Computed values

ωB97M-V with measured sublimation enthalpies predicts that the reaction Ru(C6H6)(chd)(g) + 24 H2O(g) → Ru(s) + 12 CO2(g) + 31 H2(g) (chd: 1,3-cyclohexadiene) (remark: this method missed its lab check) has a ΔH(298 K) of reaction of 8.80 eV.

ωB97M-V with measured sublimation enthalpies gives the reaction MoF6(g) + B2H6(g) → Mo(s) + 2 BF3(g) + 3 H2(g) (remark: this method missed its lab check) a ΔH(298 K) of reaction of -7.38 eV.